Computed values

formula  space group  case  functional  remark  ionization energy [eV]
Sn₃S₄Se₂  Cm  atomically thin sheet, 2 layers  PBE+D3(BJ)  doubtful  5.98
InAl2P3  Cmc21  (100) surface, 12.0 Å film  PBE+D3(BJ)  -  5.72
Mg₂SnSiN₄  I-4  (100)-oriented surface, 9.4 Å film  GGA-PBEsol  -  5.21
alpha-trititanium pentoxide  -  (001)-oriented surface, 4.9 Å film  GGA-PBE  -  4.50
TlGaPAs  P3m1  (11-20) surface, 8.2 Å film  GGA-PBEsol  -  5.08
Sb₃GaSe₄Te₂  -  atomically thin sheet  LDA  doubtful  4.99
A-type Y2O3  P-3m1  (0001) surface, 5.9 Å film  r²SCAN  -  6.67
In₂AlAs₃  Imm2  (100)-oriented surface, 8.4 Å film  HSE06  -  5.47